First-principles data

ScAl7N8 (space group Cm), yttrium replacing scandium (Y_Sc), an ordered alloy by r2SCAN with HSE06 band edges → highest stable defect charge state 1 e, lower end of the stable charge-state range 0.00 e
YMgIn (space group P-62m), r2SCAN structure by r2SCAN + Boltzmann transport with a constant mean free path (remark: this method missed its lab check; the mean Hall coefficient's sign depends on the scattering that is assumed; the bands' parts of the mean Hall coefficient nearly cancel, so unequal scattering could change even its sign; so anisotropic that a polycrystal's value can lie far from the mean) → 295 K ordinary Hall coeff. (low field, B along a, − for electrons, + for holes) -42.9 ×10⁻¹⁰ m³/C, R_H (ordinary, B → 0, B ∥ c, T = 295 K, negative if electron-like) 39.0 ×10⁻¹⁰ m³/C, directional mean of the ordinary Hall coefficient for ω_cτ ≪ 1 at 295 K (R_H < 0 for electrons) -15.6 ×10⁻¹⁰ m³/C
SiH4/Ru(0001) with 2.5 acac nm⁻² preadsorbed, 1.59 nm² cell, acac: acetylacetonate by rev-vdW-DF2 (remark: this method missed its lab check on clean surfaces; an adsorbed state may be short-lived; only a state on top of the layer, and a chemisorbed one may have been missed; it may split as it lands) → ΔE_ads (negative for stable adsorption) -0.25 eV
YRu2Si2 (space group I4/mmm), (001) top surface, current in that plane and perpendicular to [100], single crystal with fully diffuse surfaces by r2SCAN + a Boltzmann size-effect model (remark: not checked against measurements; its bulk resistivity comes from a calculation that missed its lab check) → ρ_film (5 nm, 295 K) 33.9 μΩ-cm, ρ_film (10 nm, 295 K) 26.5 μΩ-cm, ρ_film (20 nm, 295 K) 22.4 μΩ-cm
sinoite (Si2N2O), tin replacing silicon (Sn_Si), charge -1, spin 1/2, about C1 symmetry by PBEsol on HSE06 geometries (remark: this charge is never the stable one) → spin population summed over all N atoms 0.31 electrons, spin population summed over all O atoms 0.23 electrons, spin population summed over all Si atoms 0.05 electrons, spin population summed over all Sn atoms 0.40 electrons
N_O in amorphous In-Ga-Zn-O (In:Ga:Zn = 10:1:1), charge +1, as N bonded to an O, with O bonded to Zn at 2.03 Å, In at 2.11 Å, and N bonded to In at 2.12 Å, In at 2.18 Å, In at 2.36 Å by r2SCAN meta-GGA (remark: a learned potential made the glass) → oxygen–nitrogen bond length 1.555 angstrom, ω_max of the defect (harmonic, host fixed) 720 1/cm, Bader charge of that O -0.89 e, Bader charge of that N -0.88 e
the reaction CH2CH* → CH2C* + H* on Mo(110) by harmonic transition-state theory on RPBE//rev-vdW-DF2 → log10 of the rate constant of the forward reaction in s⁻¹ at 200 °C 7.1, log10 of the rate constant of the forward reaction in s⁻¹ at 300 °C 8.3, log10 of the rate constant of the forward reaction in s⁻¹ at 400 °C 9.1, log10(k_rev/s⁻¹) at 300 °C, per site at unit coverages 5.5
amorphous In-Ga-Zn oxide (In:Ga:Zn = 1:3:6), Zn atom (bonded to 4 O; 3.72 Å from the defect) at an O vacancy holding one H (charge -1; as H on metal; the missing O was bonded to 2 Ga and 2 Zn; nearest metals Ga at 1.8 Å, Ga at 2.2 Å, Zn at 2.4 Å, Zn at 2.6 Å and Zn at 2.9 Å) by r2SCAN meta-GGA (remark: not checked against measurements; a learned potential made the glass; metals trap two of the electrons, and in HSE06 such forms are almost never as stable as charge +1; without the cell's charged background, about 0.2 eV higher per unit of positive charge; with the core hole its sign may differ) → Zn 1s binding energy shift without final-state effects, relative to the Zn average in the defect-free film -0.36 eV, Zn 1s binding energy shift in the initial-state approximation, relative to the same atom without the defect -0.46 eV
amorphous Ta2O5 with 4.7 OH/nm², reaction MoCl5 → MoCl4* + Cl* at a full inhibitor layer of butylphosphonic acid (bound by BuPO3H2 + OH* → PC4H10O3* + H2O; 4.7 per nm²), 1.27 nm² cell, gas at 10 Pa by transition-state theory on r2SCAN+rVV10 (remark: not checked against measurements; from a constrained structure, not a true saddle; one patch of a glass that a learned potential made; the final products' energy is unknown; the slab has a lower form; with estimated vibrations) → base-10 logarithm of the per-site net rate in s⁻¹ at 250 °C, assuming no competing reactions -46.2, base-10 logarithm of the per-site net rate in s⁻¹ at 400 °C, assuming no competing reactions -35.9, base-10 logarithm of the per-site net rate in s⁻¹ at 550 °C, assuming no competing reactions -29.3
reaction SiBr* → Br* + Si* on Mo/Si-terminated tetragonal MoSi2(110) by harmonic transition-state theory on r2SCAN+rVV10//rev-vdW-DF2 (remark: the same calculation in rev-vdW-DF2 missed its lab check on barriers) → log10 of the rate constant of the forward reaction in s⁻¹ at 200 °C 11.6, log10 of the rate constant of the forward reaction in s⁻¹ at 300 °C 11.7, log10 of the rate constant of the forward reaction in s⁻¹ at 400 °C 11.8, log10(k_rev/s⁻¹) at 300 °C, per site at unit coverages 7.4
amorphous Al2O3 sandwiched between TiN(001) electrodes with 5.2 additional O atoms/nm², O atom (bonded to 2 Al at 1.73 to 1.75 Å with an angle of 145°; 4.1 Å into the amorphous Al2O3 from the electrode's outer plane) in a stack by r2SCAN ΔSCF (remark: atoms' shifts narrowly missed their lab check; one small model of the interface; the stack has a lower, rebuilt form; the oxide's binding energies are probably too high) → O 1s XPS peak position in binding energy (E_F = 0, calibrated to one measured peak) 529.65 eV
gaseous Ru(EtCp), name: (ethylcyclopentadienyl)ruthenium by B2GP-PLYP-D3(BJ)//ωB97X-D3(BJ) → E_el(quartet) − E_el(doublet) 0.52 eV
aqueous cleavage of the Si-O bond of Si(OH)2(O⁻)-OSiH3 (a cluster model of SiO2 in an alkali) by H3PO4, 3 further explicit waters, etchant at 1 mol/L, an alternative to the lowest path found, associative path by LC-ωPBE-D3(BJ)/SMD//B3LYP-D4 (remark: this method missed its lab check) → activation free energy at 25 °C (largest rise from the reactants or any earlier minimum) 65.8 kJ mol⁻¹
gaseous CH2F2, 10 Pa in 100 Pa of N2 by unimolecular rate theory on ωB97M(2)//PBE0-D3(BJ) (remark: the same calculation in ωB97M-V missed its lab check on main-group rates) → log₁₀ of the overall single-step unimolecular decomposition rate (s⁻¹) at 100 °C -33.0, log₁₀ of the overall single-step unimolecular decomposition rate (s⁻¹) at 200 °C -23.4, log₁₀ of the overall single-step unimolecular decomposition rate (s⁻¹) at 300 °C -17.1, log₁₀ of the overall single-step unimolecular decomposition rate (s⁻¹) at 400 °C -12.8
wurtzite AlN alloyed with Mg and Ta at 16.7% and 8.33% of the cation sites, respectively, stress-free, one quasi-random Al36Mg8Ta4N48 cell by GGA-PBEsol (remark: the same calculation in r2SCAN+rVV10 missed its lab check) → ε_∞ perpendicular to c 4.98, ε_∞,∥ 5.29
amorphous InGaZnO4 of low density (5.53 g/cm³), H atom (of a hydroxyl; nearest O at 0.987 and 1.80 Å; its O has Zn at 1.96 Å (which has 5 O), In at 2.14 Å (5 O)) at interstitial H (charge -1; as a hydroxyl; nearest metals Zn at 2.3 Å, In at 2.6 Å, Zn at 2.9 Å, In at 2.9 Å and Ga at 2.9 Å) by HSE06 on r2SCAN geometries (remark: such values missed their lab check, which had only other elements; a learned potential made the glass; metals trap two of the electrons, and in HSE06 such forms are almost never as stable as charge +1) → C_Q(²H) 0.230 MHz, quadrupolar asymmetry parameter η_Q 0.04